{"formula": "In2AlP3", "sg": "P-3m1", "xc": "r2SCAN+rVV10", "average volume per atom [Å³/atom]": 19.0}